Bi4SOSe2Cl4 (#8) (+4.5% uniaxial strain along [001]) was studied in r2SCAN+D3(BJ), where its lattice parameter a equals 22.69 Å, its unit-cell parameter b equals 3.924 Å, its unit-cell parameter c equals 7.871 Å, its D_calc equals 5.911 g/cc, its mean distance to the closest neighbouring atom equals 2.596 Å and its shortest Bi–X distance (X in the first shell) equals 2.176 Å.
Within MACE-MPA-0 (machine-learned potential), Y3CoAl3Sn2 (#189) is found to have a ΔEf of -0.6 eV/atom.
Within PET-MAD-S 1.6 (machine-learned potential), Na2PtSe2 (#36) (+1.2% uniaxial strain along [010]) (remark: without LO-TO splitting) is found to have a top zone-centre optical mode of 226 cm⁻¹.
Within mBJ, RbLiSnCl6 (#149) is found to have a calculated band gap of 4.4 eV.
Al6N2P3As (#156) was studied in hybrid DFT (HSE06) (remark: without LO-TO splitting), where its top zone-centre optical mode equals 755 cm⁻¹.
GaIBr (C2/m) was studied in PET-OMat-S+D3(BJ) (machine-learned potential), where its G_VRH equals 5.92 GPa, its Hill-averaged Young's modulus equals 14.94 GPa, its frequency of the highest optical mode at Γ in the computed cell equals 288.0 cm⁻¹ and its ν_VRH equals 0.262.
In3GaSb2As6 (P3m1) was studied in DFT (r2SCAN), where its ΔEf equals -0.1 eV/atom.
Within DFT-PBEsol, La4Pd2Zn3Ag3 (#42) is found to have a ΔEf of -0.5 eV/atom.
Mg2C3 (#12) (+3.6% uniaxial strain along [001], other dimensions held) was studied in hybrid DFT (HSE06), where its mean distance to the closest neighbouring atom equals 1.706 Å, its shortest C–X distance (X in the first shell) equals 1.325 Å and its maximum first-shell C–neighbour separation r_max equals 1.325 Å.
RaCu2Cl6 (#71) (on the lattice of RaAg2Cl6) was studied in DFT (r2SCAN) (remark: without LO-TO splitting), where its top zone-centre optical mode equals 342 cm⁻¹.
ZrHf2C2 (#71) was studied in PET-MAD-S 1.6 (machine-learned potential), where its G_VRH equals 118.1 GPa, its Hill-averaged Young's modulus equals 277.7 GPa, its ν_VRH equals 0.176, its isotropic aggregate VP equals 5.391 km s⁻¹, its transverse acoustic velocity vT in polycrystalline form equals 3.381 km s⁻¹ and its elastic Debye temperature θD equals 447.7 K.
Within rev-vdW-DF2, In2AlPAs2 (Cm) is found to have a me* of 0.04 m₀.
Within PBEsol0, ordered GaP0.125As0.75Sb0.125 (#160) (on the lattice of Al8PAs6Sb) is found to have a calculated lowest direct bandgap of 0.982 eV.
InIBr2 (#8) was studied in r2SCAN+rVV10 (remark: doubtful), where its me* equals 0.42 m₀.
Within DFT (r2SCAN), Ba3OS2 (#164) is found to have a me* of 0.47 m₀.
Within SevenNet-0 (machine-learned potential), Ba2SrO3 (Immm) is found to have a bulk modulus B of 68 GPa.